DFT results

Calculations on an O atom (bonded to 1 In and 2 Ga; 2.79 Å from the defect) at interstitial H (charge -1; as a hydroxyl; nearest metals Zn at 2.5 Å, In at 2.6 Å, Ga at 2.6 Å, Zn at 2.6 Å and Zn at 2.7 Å) in amorphous In-Ga-Zn oxide (In:Ga:Zn = 2:1:2) with r2SCAN meta-GGA (remark: not checked against measurements; a learned potential made the glass; it may ionize in a larger cell; metals trap two of the electrons, and in HSE06 such forms are almost never as stable as charge +1; without the cell's charged background, about 0.2 eV higher per unit of positive charge; with the core hole its sign may differ) yield an initial-state O 1s binding energy relative to the average for oxygen in the defect-free film of 0.05 eV and an initial-state O 1s core-level binding energy shift relative to the same atom in the defect-free structure of -0.10 eV.
Calculations on an O atom (bonded to 3 In; 3.22 Å from the defect) at an O vacancy (charge +2; the missing O was bonded to 3 In; nearest metals In at 2.2 Å, In at 2.6 Å, In at 2.7 Å, In at 3.4 Å and In at 3.7 Å) in amorphous In2O3 (a-In2O3) with r2SCAN meta-GGA (remark: not checked against measurements; a learned potential made the glass; includes a lasting rearrangement of the glass; without the cell's charged background, about 0.2 eV higher per unit of positive charge; with the core hole its sign may differ) yield an initial-state O 1s binding energy relative to the average for oxygen in the defect-free film of 0.29 eV and an initial-state O 1s core-level binding energy shift relative to the same atom in the defect-free structure of 0.26 eV.
With r2SCAN meta-GGA, we obtain for an O atom (bonded to 1 In, 1 Ga and 1 Zn; 3.46 Å from the defect) at an O vacancy holding two H (charge +2; as one H on metal and a hydroxyl; the missing O was bonded to 1 Ga and 2 Zn; nearest metals Ga at 1.8 Å, Zn at 2.5 Å, Zn at 2.8 Å, In at 3.1 Å and Ga at 3.7 Å) in amorphous InGaZnO4 of low density (4.75 g/cm³) (remark: not checked against measurements; a learned potential made the glass; without the cell's charged background, about 0.2 eV higher per unit of positive charge; with the core hole its sign may differ) an initial-state O 1s binding energy relative to the average for oxygen in the defect-free film of -0.31 eV and an initial-state O 1s core-level binding energy shift relative to the same atom in the defect-free structure of 0.17 eV.
Calculations on an O atom (of a hydroxyl; neighbours Zn at 1.95 Å (which has 4 O), Ga at 2.04 Å (5 O), In at 2.62 Å (4 O); H at 0.981 Å; 0.98 Å from the defect) at interstitial H (charge -1; as a hydroxyl; nearest metals Zn at 2.4 Å, Ga at 2.6 Å, Ga at 2.7 Å, Zn at 3.0 Å and Ga at 3.0 Å) in amorphous phase of In-Ga-Zn-O with 1:1:2 cation stoichiometry with r2SCAN meta-GGA (remark: not checked against measurements; a learned potential made the glass; metals trap two of the electrons, and in HSE06 such forms are almost never as stable as charge +1; without the cell's charged background, about 0.2 eV higher per unit of positive charge; with the core hole its sign may differ) yield an initial-state O 1s binding energy relative to the average for oxygen in the defect-free film of 0.52 eV and an initial-state O 1s core-level binding energy shift relative to the same atom in the defect-free structure of 0.94 eV.